First-principles data

Within LAK, Ba20Ca20Mg18Al3P39 (Cm, #8) is found to have a theoretical energy band gap of 0.25 eV.
Within DFT-HSE06, CaPbTe2 (I4_1/amd, #141) is found to have a theoretical energy band gap of 1.90 eV.
In3AlN4H2Cl2 (P21/m) was studied in HSE06+D3, where its theoretical energy band gap equals 1.71 eV.
Rb2Zn3O4 (C2/c, #15) was studied in DFT-r2SCAN, where its theoretical energy band gap equals 2.03 eV.
Within DFT-HSE06, alpha-MnS (Fm-3m, #225) is found to have a theoretical energy band gap of 2.94 eV.
HgGaS2Cl (I-4) was studied in DFT-HSE06, where its theoretical energy band gap equals 2.49 eV.
Within DFT-HSE06, Cs2Ba2SrO4 (P3m1, #156) is found to have a theoretical energy band gap of 2.44 eV.
Mn2GeO6 (Pmma, #51) was studied in DFT-r2SCAN, where its theoretical energy band gap equals 0.50 eV.
Within DFT-HSE06, PbBi5O7(NO3)4F (P1) is found to have a theoretical energy band gap of 2.49 eV.
TlBi2In3S9 (P2_1/m, #11) was studied in HSE06+D3, where its theoretical energy band gap equals 2.29 eV.
RbKAgSeCl (Cmc2_1, #36) was studied in DD-RSH-CAM with spin-orbit coupling, where its theoretical energy band gap equals 2.34 eV.
KPb2Cl5 (P2_1/c, #14) was studied in DFT-r2SCAN, where its theoretical energy band gap equals 4.09 eV. As measured, it has a band gap of 4.79 eV (monoclinic).